Simulation summary

An O atom (bonded to 1 In, 2 Ga and 1 Zn; 3.52 Å from the defect) at interstitial H (charge +1; as a hydroxyl; nearest metals Ga at 2.4 Å, Zn at 2.4 Å, Ga at 2.9 Å, Zn at 3.0 Å and In at 3.3 Å) in amorphous indium gallium zinc oxide with an atomic ratio of In:Ga:Zn = 2:1:2 was studied in HSE06 on r²SCAN geometries (remark: such values missed their lab check; a learned potential made the glass; the sign means little, as η is near 1), where its ¹⁷O quadrupole coupling C_Q (eQV_zz/h) equals -1.99 MHz.
near-interface H interstitial in HfSiO4/Si(001) (0.2 Å into the amorphous HfSiO4 from interface 2, the lower (001) face of Si against HfSiO4, bonded to 2 Si at charge +1, bonded to 1 Si at charge -1) was studied in HSE06 (remark: one site in one model; this method missed its lab check), where its (+1/0) charge transition level above the Si VBM equals 0.47 eV, its E_c − E(+1/0), Si equals 0.65 eV, its thermodynamic transition level ε(+1/0) relative to the valence band maximum of amorphous HfSiO4 equals 3.81 eV, its E_c − E(+1/0), amorphous HfSiO4 equals 2.09 eV, its (0/-1) charge transition level above the Si VBM equals 0.71 eV and its E_c − E(0/-1), Si equals 0.42 eV.
A Si atom (in C4H13N2Si; bonded to H and 2 N, and to O of the surface) of reacted SiH(NMe2)3 (split into C4H13N2Si (on Hf and O) and C2H6N (on Hf)) on bare monoclinic HfO2(001) (coverage 0.95 per nm²) was studied in r²SCAN+rVV10 (remark: the surface is metastable, as it has a lower form; other products may be lower), where its interatomic distance between bonded Si and H atoms equals 1.48 Å, its Si-N bond length (min) equals 1.71 Å, its Si-N bond length (max) equals 1.82 Å, its interatomic distance of the Si-O bond (adsorbate to substrate) equals 1.61 Å and its height z (z = 0 at the top heavy atom of the adsorbate-free surface) equals 1.6 Å.
Within harmonic transition-state theory on rev-vdW-DF2, the elementary step SiH4(ad) → SiH3(ad) + H(ad) on acac-modified Mo(110) (ligand density 2.3 nm⁻²) (1.75 nm² cell, acac: acetylacetonate) (remark: this method missed its lab check on clean surfaces' barriers; an adsorbed state may be short-lived; it may split as it lands; the layer has a lower arrangement that the search missed; no saddle, as the path falls straight to the products) is found to have a log10(k_1/s⁻¹), forward step, T = 200 °C of 12.5, a log10(k_1/s⁻¹), forward step, T = 300 °C of 12.6 and a log10(k_1/s⁻¹), forward step, T = 400 °C of 12.6.
Within PW6B95-D3(BJ)//ωB97X-D3(BJ), the reactant complex for gas-phase abstraction from Zn(C2H5)2 by atomic chlorine to give Zn(CH3CH)(C2H5) and HCl (multiplicity = 2) (remark: not checked against measurements) is found to have an enthalpy relative to the separated reactants at 298 K of -212.9 kJ mol⁻¹.
A surface Ti atom (bonded to 3 N, and to 2 F of the adsorbate; 1.0 Å above the adsorbate-free surface's top heavy atom) beside reacted ClF3 (split into ClF2 (on Ti) and F (on Ti)) on TiN(111) with a full NH adlayer extending the nitrogen sublattice (1.08 nm⁻² coverage) was studied in RPBE ΔSCF on r²SCAN+rVV10 geometries (remark: its lab check passed, but had no case like this; an idealized termination; other products may be lower), where its Ti 2p3/2 binding energy shift relative to the substrate peak equals 1.25 eV.
Within HSE06 on r²SCAN+rVV10 geometries, ZrSSe (S-Zr-Se from the top) on ZrS2 in the AbC BcA stacking (atomic planes listed from the bottom, A/B/C for anions, layers strained to share one in-plane unit cell) (remark: not checked against measurements) is found to have a calculated band-gap energy of 1.3 eV.
InGaZnO4 (R3m) with V on 11.1% of the In sites (1.4×10²¹ cm⁻³) (crystal with Ga and Zn in separate layers, periodic array of neutral dopants, at the undoped r2SCAN lattice, site symmetry m, no spin-orbit coupling) was studied in TASK on r²SCAN geometries (remark: not checked against measurements; another form is close in energy, and other methods may prefer it; the relaxation didn't fully converge), where its calculated mean energy of the lowest majority-spin V d gap level relative to the VBM equals 1.64 eV, its calculated bottom of the lowest majority-spin V d level in the gap (above the valence band edge) equals 1.59 eV, its calculated top of the lowest majority-spin V d level in the gap above the valence band edge equals 1.70 eV, its fractional occupation of the lowest majority-channel V d level in the gap equals 100 % and its share on V of the lowest majority-spin V d level in the gap equals 87 %.
Within r²SCAN+rVV10//rev-vdW-DF2, the reaction CH2CNCCH2* → CH2CNCCH* + H* on Co/Si-terminated CoSi2(110) (remark: not checked against measurements) is found to have a reaction energy at infinite separation of the adsorbed species of 0.38 eV.
A surface O atom (bonded to 3 Al; 2.5 Å below the adsorbate-free surface's top heavy atom) beside intact adsorbed HfCl4 on hydroxylated α-Al2O3(0001), with 5.1 terminal OH and 5.1 bridging OH per nm² (coverage 0.73 per nm²) was studied in PBEsol ΔSCF on r²SCAN+rVV10 geometries (remark: its lab check passed, but had no case like this; a bond of the surface opens), where its O 1s binding energy (referenced to the vacuum level of the adsorbate-free surface, calibrated to one measured line) equals 535.90 eV and its O 1s binding energy shift relative to the substrate peak equals -0.61 eV.
Within LDA, (Zn, Sb) co-doped anatase TiO2 (4 Zn_Ti + 8 Sb_Ti in 12 f.u.) (energetically most favorable arrangement found, no external stress, Cm space group, axes of the anatase parent cell with a ≤ b) (remark: not checked against measurements; includes local shifts around the defects) is found to have a polarization P from ionic displacements and formal charges of 2.1 μC/cm².
A Ru-on-Ga substitution in wurtzite gallium(III) nitride (charge 0, spin 1/2, about Cs symmetry, nucleus: Ga with 4 N at 1.93 to 1.96 Å, 6.39 Å from the atom with the most spin, mean of 2 alike) was studied in PBEsol on HSE06 geometries, where its e²qQ/h for ⁶⁹Ga equals 3.58 MHz and its atomic spin population (Voronoi partitioning) equals 0.003 electrons.
A Ga atom (bonded to 4 O; 3.09 Å from the defect) at an O vacancy (charge +2; the missing O was bonded to 2 Ga and 1 Zn; nearest metals Ga at 2.0 Å, Ga at 2.3 Å, Zn at 2.5 Å, Ga at 3.1 Å and Ga at 3.4 Å) in amorphous gallium-zinc oxide (2:1 Ga:Zn) was studied in LAK on r²SCAN geometries (remark: such values missed their lab check; a learned potential made the glass; includes a lasting rearrangement of the glass; the sign means little, as η is near 1), where its gallium-71 quadrupolar coupling C_Q equals -9.0 MHz.
Within PBEsol ΔSCF on r²SCAN+rVV10 geometries, a Mo atom (bonded to 2 O and 2 Cl, and to O of the surface) of intact adsorbed MoO2Cl2 on hydroxylated anatase TiO2(001) at a terminal OH coverage of 4.7 nm⁻² (0.78 nm⁻² coverage) (remark: not checked against measurements; the real surface's full reconstruction is left out; less sure, as electrons probably drifted into a level that the hole pulls down; less sure for a transition metal in a compound) is found to have a ΔBE(Mo 3d5/2) vs. Mo bonded to 2 O and 2 Cl in MoO2Cl2(g) of -1.23 eV.
Within r2SCAN, the recoil ejection of SiF from the surface of (2×1)-reconstructed Si(100) surface with one Cl per dimer atom, of which 0.8 per nm² are then replaced with F (center-of-mass impulse on SiF along the outward normal, with its Si atom 1.95 Å below the highest atom and 3 Si-Si bonds to the substrate, cell area 1.18 nm², T = 0 K) (remark: this method missed its lab check on differences between elements' cohesive energies) is found to have a neutral SiF removal energy at frozen geometry of 6.25 eV.
SnSSe (Se-Sn-S from the top) on HfSe2 in the AbC AbC stacking (atomic planes listed from the bottom, A/B/C for anions, layers strained to share one in-plane unit cell) was studied in LDA (remark: not checked against measurements; rough, as the gap is nearly or fully closed), where its VBM energy with the top-side vacuum level set to zero equals -5.480 eV and its E_C − E_vac,top equals -5.359 eV.